Calculated properties

* Te2MoO9 (Cmmm): HSE06@PBE computed band gap 1.59 eV
* WHfO4 (Cmmm): revPBE computed band gap 0.00 eV
* ordered Ge1.5Si0.5C (P3m1), at p = 0.5 GPa: GGA-PBEsol computed band gap 0.00 eV
* K2Se (Fm-3m), on the lattice of Rb2Se: r²SCAN computed band gap 2.23 eV
* LaPt3B (P6/mmm): GGA-PBE computed band gap 0.00 eV
* D023 HfAl3 (I4/mmm), -2% uniaxial strain along [001]: GGA-PBEsol computed band gap 0.00 eV [measured: unstrained HfAl3 (I4/mmm): band gap 0 eV (metallic, no gap)]
* Ca5ZnO6 (P-6m2), -1.5% (0001) biaxial strain: r²SCAN computed band gap 2.82 eV
* CoF2 (P4_2/mnm): PBEsol+U computed band gap 3.50 eV